DFT results

orthorhombic C7H16N2O9 in P2_12_12 was studied in r2SCAN+rVV10, where its Bader volume averaged over C sites equals 6.3 Å3, its Bader volume averaged over H sites equals 3.6 Å3, its Bader volume averaged over O sites equals 17.0 Å3 and its Bader volume averaged over N sites equals 13.0 Å3.

monoclinic Na2NpO4Sr in P2/m was studied in DFT (r2SCAN), where its heat of formation equals -2.71 eV/atom.

Within r2SCAN+U, monoclinic CaFe3O13P3 in P2_1/m is found to have a b-axis electron effective mass of 1.3 m0.

Within r2SCAN+rVV10 shifted to the HSE06 gap, triclinic C13H14O4 in P-1 is found to have a refractive index n (λ → ∞) of 1.61, an ε∞ of 2.60, a refractive index at 589 nm of 1.63, a birefringence Δn at long wavelengths of 0.128, a Δn at 589 nm of 0.139 and a Vd of 49.

Within DFT (r2SCAN), hexagonal AuCuP2Sr2 in P-6m2 is found to have an opaque-surface solar absorptance α_sol of 63 %, a luminous transmittance of a 10 nm thick film of 26 %, a width of the photon-energy range with hyperbolic dispersion of 0.00 eV and a mean imaginary part of the interband dielectric function from 800 to 2500 nm of 3.3.

Within DFT (r2SCAN), orthorhombic Ag5LaMg7 in Imm2 is found to have a La 5d PDOS at EF (states/eV/La atom) of 2.16, a La 4f PDOS at EF (states/eV/La atom) of 0.12 and an Ag 4d PDOS at EF (states/eV/Ag atom) of 0.045.

Within DFT (r2SCAN), tetragonal Cs2O7Pu2Sr in I4/mmm is found to have an electron density-of-states effective mass of 6.9 m0, a 300 K effective density of conduction-band states NC of 4.6e+20 per cm³, a CB1–CB2 separation within the CBM spin channel of 0.16 eV, a valence-band hole effective mass of 6.1 m0, a density of states effective mass of holes of 12 m0 and an effective density of states for holes at T = 300 K of 1e+21 per cm³.

Y2Ag2Si3 in Cmcm was studied in DFT (r2SCAN), where its Si–Si nearest-neighbor distance equals 2.32 Å, its Ag–Si nearest-neighbor distance equals 2.52 Å and its Y–Si nearest-neighbor distance equals 3.00 Å.

Within r2SCAN+rVV10, monoclinic Mn2Te3 in C2/m is found to have a magnetization M of 1.60 Bohr magnetons per atom.

Within DFT (r2SCAN), monoclinic Cu3ZnZr in P2_1/m is found to have a worst-axis resistivity scaling figure of merit ρ0 × λ of 25.6 ×10⁻¹⁶ Ω m².

Within r2SCAN+rVV10, monoclinic CsFH3O3P in P2_1/c is found to have a H–O nearest-neighbor distance of 1.02 Å, a H–F nearest-neighbor distance of 1.04 Å, a H–P nearest-neighbor distance of 1.41 Å, a P–O nearest-neighbor distance of 1.51 Å and a Cs–F nearest-neighbor distance of 2.98 Å.

Within r2SCAN+rVV10, CsIBr2 in R-3m is found to have a calculated band gap of 2.38 eV.

Within DFT (r2SCAN), Ba2RhSbO6 in Fm-3m is found to have an imaginary part of the interband dielectric function at 0.5 eV of 0.06, an imaginary part of the interband dielectric function at 0.75 eV of 0.08, an imaginary part of the interband dielectric function at 1 eV of 0.75, an imaginary part of the interband dielectric function at 1.25 eV of 0.84, an imaginary part of the interband dielectric function at 1.5 eV of 0.49 and an imaginary part of the interband dielectric function at 2 eV of 0.31.

tetragonal Nb4Ta4Ti in I4/mmm was studied in DFT (r2SCAN), where its bulk modulus B0 equals 176 GPa.

Within DFT (r2SCAN), Sc2TiRh3 in P4/mmm is found to have a bulk modulus B0 of 159 GPa.

rhombohedral Ni5O24P6Te in R3 was studied in r2SCAN+U, where its heat of formation equals -1.84 eV/atom.

Within DFT (r2SCAN), Cu4TeSe2S in I-4 is found to have a heat of formation of -0.18 eV/atom.

monoclinic LaNaS4Sr2 in P2/m was studied in r2SCAN+rVV10, where its distance to the convex hull equals 25 meV per atom, its energy of cohesion equals 4.98 eV/atom and its D_calc equals 3.70 g/cm^3.

tetragonal Ni2SnTi2 in P4_2/mnm was studied in DFT (r2SCAN), where its bulk modulus B0 equals 158 GPa.

monoclinic Br6Cu2V in C2/c was studied in r2SCAN+U+rVV10, where its local magnetic moment on Cu equals -0.30 μ_B and its local magnetic moment on V equals 1.85 μ_B.

Within DFT (r2SCAN), hexagonal LaMg15 in P-6m2 is found to have a number of 5d electrons per lanthanum atom in filled states of 3.9, a mean energy of the filled lanthanum 5d states measured from the Fermi level of -1.14 eV, a number of 4f electrons per lanthanum atom in filled states of 0.1 and a mean energy of the filled lanthanum 4f states measured from the Fermi level of -1.02 eV.

Within DFT (r2SCAN), SrPd2Zn5 in Immm is found to have a Sr 4d PDOS at EF (states/eV/Sr atom) of 0.79, a Pd 4d PDOS at EF (states/eV/Pd atom) of 0.15 and a Zn 3d PDOS at EF (states/eV/Zn atom) of 0.007.

cubic CaF6Ga in Fm-3m was studied in DFT (r2SCAN), where its number of 4s electrons per gallium atom in filled states equals 0.4, its mean energy of the filled gallium 4s states measured from the Fermi level equals -4.67 eV, its number of 4p electrons per gallium atom in filled states equals 0.5, its mean energy of the filled gallium 4p states measured from the Fermi level equals -2.68 eV, its number of 2p electrons per fluorine atom in filled states equals 5.6 and its mean energy of the filled fluorine 2p states measured from the Fermi level equals -1.26 eV.

rhombohedral C2Na2O6Sr in R-3 was studied in DFT (r2SCAN), where its average Bader charge of Na equals 0.89 e, its average Bader charge of Sr equals 1.69 e, its average Bader charge of C equals 2.35 e and its average Bader charge of O equals -1.36 e.

Within DFT (r2SCAN), tetragonal P3Pt7Sr2Ta in I-4m2 (remark: metallic, and in good metals electrons carry most of the heat) is found to have a Pugh's ratio B/G of 3.54, a P-wave velocity VP of 4.04 km/s, a transverse elastic wave velocity vt of 1.83 km/s, a Debye-averaged speed of sound of 2.06 km/s, a Debye temperature of 236 K and a minimum phonon thermal conductivity of 0.63 W/(m K).

Within DFT (r2SCAN), monoclinic Au2Ca2GaIn3 in Cm is found to have a number of 4s electrons per gallium atom in filled states of 1.3, a mean energy of the filled gallium 4s states measured from the Fermi level of -6.39 eV, a number of 4p electrons per gallium atom in filled states of 2.6 and a mean energy of the filled gallium 4p states measured from the Fermi level of -2.94 eV.

tetragonal Al5Ni in P4/mmm was studied in DFT (r2SCAN), where its Ni–Al nearest-neighbor distance equals 2.48 Å and its Al–Al nearest-neighbor distance equals 2.79 Å.

monoclinic Ca2FeMoO6 in C2/m was studied in r2SCAN+U, where its number of 3d electrons per iron atom in filled states equals 6.1, its iron 3d band centre (filled states only, valence band top at zero) equals -3.97 eV, its number of 4d electrons per molybdenum atom in filled states equals 3.3, its molybdenum 4d band centre (filled states only, valence band top at zero) equals -6.23 eV, its number of 2p electrons per oxygen atom in filled states equals 5.1 and its oxygen 2p band centre (filled states only, valence band top at zero) equals -4.26 eV.

Within DFT (r2SCAN), monoclinic Ba5La in P2/m is found to have an average Bader charge of Ba of 0.25 e and an average Bader charge of La of -1.23 e.

Within DFT (r2SCAN), orthorhombic La5Pt2Si2 in Cmce is found to have a La 5d PDOS at EF (states/eV/La atom) of 1.06, a La 4f PDOS at EF (states/eV/La atom) of 0.11, a Pt 5d PDOS at EF (states/eV/Pt atom) of 0.16 and a Si 3p PDOS at EF (states/eV/Si atom) of 0.33.

trigonal AgCl8Co2Rb3 in P-3m1 was studied in r2SCAN+U+rVV10, where its ΔE to next VB (same spin) equals 0.15 eV.

tetragonal La2Pt4Sn3Ti in P-4m2 was studied in DFT (r2SCAN), where its calculated band gap in the presence of spin-orbit coupling equals 0.00 eV.